{"compound": "P adsorbed on W(100)", "system": "P at its most stable site, 1.2 atoms/nm²", "method": "rev-vdW-DF2", "frozen-host frequency of the lowest-lying of the three vibrational modes of the phosphorus atom [cm⁻¹]": 275, "intermediate frequency among the three frozen-host vibrational modes of the phosphorus atom [cm⁻¹]": 290, "P vibrational frequency (highest of three modes, frozen lattice) [cm⁻¹]": 292}